r²SCAN+rVV10 gives the reaction 1/2 S2(g) → S(surface) on initially bare CoSi2(111), ending in a Si-Co-Si trilayer, after adsorbing 12.8 S per nm² (1.10 nm² cell) (remark: not checked against measurements; a rebuilt layer, which a real surface needn't reach) a mean differential reaction energy over the range from zero to this coverage of -1.78 eV and an average reaction energy from 8.2 per nm² to this coverage of -1.14 eV. r2SCAN meta-GGA gives Mo-segregated Rh(111)/TiN(001) coincidence interface (on the highest-compression Rh site, 1 solute per 1.00 nm², 16:11 surface-cell ratio, 4.3° in-plane rotation, TiN under 2.4% and -0.8% strain) (remark: not checked against measurements; an idealized interface, with no sites tried inside the TiN) an energy of the segregated solute minus that of the solute on a substitutional site in bulk Rh of -0.01 eV. ωB97M-V/SMD//B3LYP-D4 gives HF attack on a Ga(OH)₂(H₂O)-AsH₂ cluster representing GaAs with Ga–As bond rupture in aqueous medium (extra explicit waters: 2, etchant: 1 M, path: new group binds to the metal first) (remark: this method missed its lab check; includes the metal's uptake of water; the metal may hold too few waters) a Gibbs free energy of association of the separated reactants into the reactant complex at 25 °C of -4.0 kJ mol⁻¹, a Gibbs energy of the first transition state relative to the separated reactants (Ga-F forms, Ga-O breaks and 2 H transfers, 25 °C) of 31.0 kJ/mol, a Gibbs energy change at 25 °C from the separated reactants to the first intermediate (bond uncleaved, metal bearing a new group other than water) of -23.8 kJ mol⁻¹, a ΔG‡ of TS2 (3 H transfers) measured from the separated reactants at 25 °C of 55.2 kJ mol⁻¹, a second-intermediate free energy referenced to the free reactants (bond not yet broken, entering group other than water bonded to the metal, 25 °C) of 2.5 kJ mol⁻¹ and a product-complex free energy at 25 °C, referenced to the free reactants of -8.6 kJ mol⁻¹. RPBE gives SnAg₃ (space group Pmmn, orthorhombic) (Strukturbericht D0_a, b < c < a setting, shearing along [100] on (010), other stresses held at zero) (remark: the same calculation in r2SCAN missed its lab check) a theoretical shear strength at the first true-stress peak of 1.94 GPa. r2SCAN meta-GGA predicts that a Zn atom (bonded to 4 O; 3.05 Å from the defect) at an O vacancy (charge 0; the missing O was bonded to 3 In; nearest metals In at 1.9 Å, In at 2.0 Å, In at 2.5 Å, Zn at 3.0 Å and Zn at 3.1 Å) in amorphous indium-zinc oxide (2:1 In:Zn) (remark: not checked against measurements; a learned potential made the glass; with the core hole its sign may differ) has an initial-state zinc 1s core-electron binding energy minus its mean value in the film without defects of -0.25 eV and an initial-state Zn 1s core-level binding energy shift relative to the same atom in the defect-free structure of 0.05 eV. LAK with a full core hole on r²SCAN geometries gives an O atom (neighbours Ga at 1.86 Å (which has 4 O), In at 2.03 Å (4 O), Zn at 2.07 Å (4 O); 2.88 Å from the defect) at an O vacancy (charge +2; the missing O was bonded to 4 In; nearest metals In at 2.2 Å, In at 2.5 Å, In at 2.6 Å, In at 2.7 Å and In at 3.1 Å) in amorphous In-Ga-Zn oxide (In:Ga:Zn = 3:1:1) (remark: such values missed their lab check; a learned potential made the glass) a defect-induced shift of the same atom's O K-edge onset of -1.42 eV and a shift in the center of gravity of the O K-edge absorption relative to the same atom without the defect of -0.26 eV. ωB97M-V/SMD//B3LYP-D4 gives the aqueous oxidation of the Si-Ge bond of Si(OH)3-GeH3 (a cluster model of SiGe) by H2O2 with HCl (3 further explicit waters, etchant at 1 mol/L, its parts already together, multistep oxidation) (remark: this method missed its lab check; ωB97M-V's barriers for Ge and SiGe are far above those from measured etch rates) a gas-phase electronic term ΔE‡_gas of the Gibbs energy of activation at 25 °C of -19.1 kJ mol⁻¹, a ΔΔG‡_solv (continuum model, 25 °C) of 52.7 kJ mol⁻¹, a ΔZPE‡ at 25 °C of 3.9 kJ mol⁻¹, a thermal contribution to the activation enthalpy (excluding zero-point energy) at 25 °C of -2.7 kJ mol⁻¹ and a −TΔS‡ at 25 °C of 59.4 kJ mol⁻¹. PBEsol ΔSCF on r²SCAN+rVV10 geometries gives a Cl atom (in Cl2Mo; bonded to Mo; Cl-Mo 2.24 Å) of the adsorbed product of the step O-H* + (O)2MoCl3* → (O)3MoCl2* + HCl (earlier: MoCl5 binds at O-H and loses Cl as HCl, then the grafted group loses Cl as HCl to another O-H) on amorphous SiO2 with 4.1 OH per nm² (coverage 0.69 per nm²) (remark: not checked against measurements; one small patch, and a learned potential made the glass; the surface is metastable, as it has a lower form; the product may have lower forms) a Cl 2p3/2 BE shift (reference: Cl attached to H in HCl vapor) of -2.02 eV.